Computed values

AlInGa4As6 (Cm)
functional: PBEsol+D3(BJ)
remark: doubtful: it includes the strain energy of another functional's geometry
InGa2As3–AlGa2As3 mixing energy (Imm2 endmembers as reference): 2.112 meV/atom